GGA-PBEsol gives the band of the rock of GeH3 bonded to Ge (2 modes per cell) at the reacting site after the step GeH4(g) → GeH3* + H* (at neighbouring atoms of two dimers in one row (bare Ge and bare Ge)) on Si(001)-2×1 surface without adsorbates (2.4 nm² cell) (remark: not checked against measurements; the product may have lower forms) an infrared intensity (per cell, field normal to the surface) of 0.3 km/mol.